According to the Bethe-Salpeter equation (on r²SCAN's bands), SbOCl (C2/m) has a binding energy of the lowest singlet exciton by the Bethe-Salpeter equation of 0.446 eV, a height of the first bright exciton above the lowest singlet of 0.000 meV, a total oscillator strength of the first bright exciton of 1.72 per nm³, a best-polarised oscillator strength of the first bright exciton of 5.2 per nm³ and a height of the lowest singlet exciton above the lowest triplet of 584.7 meV.
At the r²SCAN level, LiRhSn4 (I4/mcm, no. 140) shows a share of sunlight that a flat surface absorbs of 37 %, a plasmonic quality −ε1/ε2 at 250 nm of 0.79, a reflectance at 250 nm of 60 % and a transmittance of daylight through a film 10 nm thick of 17 %.
At the PBEsol, quasi-harmonic to first order level, YRuSi (Pnma, no. 62) shows a mean linear thermal expansion at 300 K by PBEsol of 8.3 10⁻⁶/K, a mean linear thermal expansion from 300 to 1000 K by PBEsol of 9.0 10⁻⁶/K, a mean Grüneisen parameter at 300 K by PBEsol of 1.58 and a thermal pressure coefficient at 300 K by PBEsol of 3.50 MPa/K.
According to r²SCAN, BiAlF6 (Fm-3m, no. 225) has an electronic permittivity of 2.12, a lowest optical vibration at Γ of -49 cm⁻¹ and a highest vibration at Γ, with the longitudinal shift of 686 cm⁻¹.
At the HSE06 level, dipotassium tritelluride (Immm, no. 71) shows a calculated band gap of 1.28 eV.
At the r²SCAN+rVV10 level, ordered Zr0.5Ti0.5Se2 (P2/m, no. 10) shows a calculated band gap of 0.00 eV.
Experiment gives Cs3BAs2 (phase not stated) a density of 3.929 g/cm³ (monoclinic, calculated from X-ray cell). At the r²SCAN+rVV10 level, Cs3BAs2 (C2/c, no. 15) shows a density of 4.04 g/cm³, an energy above competing phases of -54 meV/atom and a cohesive energy of 3.01 eV/atom.
At the r²SCAN with independent particles and r²SCAN's gap, where absorption reaches 1 per μm level, Li2MgGeS4 (I-4, no. 82) (gap: own, wavelength: 589, thickness: 500) (remark: by direct transitions alone, 0.24 eV above the indirect gap) shows a photon energy at which absorption reaches 1 per μm of 3.62 eV.
At the phonons alone in r²SCAN, at 300 K level, Yb2SnGe2 (P4/mbm, no. 127) shows a mean free path of electrons at 300 K in r2SCAN of 5.6 nm.
At the r²SCAN, from the optical spectrum level, NiZnGe (F-43m, no. 216) shows a plasma energy of the free electrons of 8.15 eV.
At the r²SCAN level, YCuAsI (P-3m1, no. 164) shows an electron effective mass of 0.94 m_e.
According to HSE06, Li2IBr (I-42d) has a calculated band gap of 5.45 eV.
At the HSE06 level, RbCaI3 (Pnma, no. 62) shows a calculated band gap of 4.64 eV.
At the a learned potential, quasi-harmonic to first order, on a structure that the potential relaxed and DFT didn't level, Dy2HgSn (Fm-3m, no. 225) shows a mean linear thermal expansion at 300 K by a learned potential of 15.0 10⁻⁶/K, a mean linear thermal expansion from 300 to 1000 K by a learned potential of 15.2 10⁻⁶/K, a mean Grüneisen parameter at 300 K by a learned potential of 1.96, a thermal pressure coefficient at 300 K by a learned potential of 3.18 MPa/K, a thermal expansion along a at 300 K by a learned potential of 15.0 10⁻⁶/K and a thermal expansion along b at 300 K by a learned potential of 15.0 10⁻⁶/K.
According to r²SCAN, TlAlMo2O8 (P-3) has a volume of 16.3 Å³/atom.
At the r²SCAN level, LaRh2P2 (P4/nmm, no. 129) shows a density of 7.97 g/cm³, an energy above competing phases of 0 meV/atom, a cohesive energy of 5.55 eV/atom and a states at Fermi level of 0.50 per eV per atom.